| Formula | Case | Theory | Shortest Rh-Mo distance from the solute [Å] | Bader charge of the Rh solute [e] | Atomic volume of the Rh solute (Voronoi) [Å³] |
|---|---|---|---|---|---|
| Mo(Rh) Σ3 (112)/[1-10] symmetric tilt grain boundary, bcc Mo host with Rh at the boundary | lowest-energy site, one solute atom per 0.73 nm² | DFT-r2SCAN | 2.68 | -0.96 | 15.9 |